First-principles data

With r2SCAN+rVV10, we obtain for tetragonal ZnSnSe$_{3}$ [I$\bar{4}$2d] a net magnetization of 0.00 μB per atom.
Calculations on Y2Sn2O5S2 [I4/mmm] with r2SCAN+rVV10 yield an electron density-of-states effective mass of 0.33 m₀, a density of states effective mass of holes m$_{dh}$ of 2.81 m₀, a minimum interband spacing to the next-higher band over near-edge electron states of 1.00 eV, a smallest principal value of the conduction-band effective mass tensor of 0.32 m₀, an electron effective mass in the heaviest direction of 0.35 m₀ and an abs(E$_{c}$↑ − E$_{c}$↓) of 0.00 eV.
Calculations on trigonal Cd$_{2}$Te$_{3}$I$_{4}$ [P$\bar{3}$m1] with r2SCAN+D4 yield a computed direct band gap of 1.05 eV.
With r2SCAN meta-GGA, we obtain for Ti6Ru6AsP5 [P-62m] a net magnetization of 0.00 μB per atom.
With r2SCAN meta-GGA, we obtain for HgBe3I4Br4 [Cc] a net magnetization of 0.00 μB per atom.
With r2SCAN meta-GGA, we obtain for tetragonal ZnAu$_{2}$SiTe$_{4}$ [I$\bar{4}$] an atomic volume of 29.0 Å3/atom.
With r2SCAN+rVV10, we obtain for tetragonal PbAl$_{2}$Te$_{4}$ [I422] a computed bandgap energy of 1.23 eV.
With r2SCAN meta-GGA, we obtain for Heusler Fe$_{2}$VSi a largest atom-resolved magnetic moment of 1.45 μ_B, a spontaneous magnetization of 0.00 T and an abs(P(E$_{F}$)) of 0.00 %.